According to LDA (VWN), ordered Ta$_{0.5}$Nb$_{0.5}$Mo (P2/m, No. 10) (uniaxially strained by +2.4% along [100]) has a density of states within about 0.2 eV of the Fermi energy of 0.640 states/eV per atom and a mean Fermi speed of 6.234 10⁵ m/s.
At the optB88-vdW level, In$_{3}$NSb$_{2}$ (P3m1, No. 156) shows a density of states within about 0.2 eV of the Fermi energy of 0.290 states/eV per atom.
According to PBE, Ti$_{2}$ZrN$_{3}$ (I4/mmm, No. 139) (+2% biaxial (001) strain at constant perpendicular cell length) has a density of states within about 0.2 eV of the Fermi energy of 0.415 states/eV per atom, a strain energy of 16.50 meV/atom and an average in-plane normal stress (+ tensile, − compressive) of 11.73 GPa.
At the PBE level, Sr2ZrRuO6 (I4/m) (at 1.5 GPa) shows a density of states within about 0.2 eV of the Fermi energy of 0.247 states/eV per atom, a spin polarization around the Fermi energy of -98.24 % and a max. atomic spin moment m$_{s}$ of 1.458 μ_B.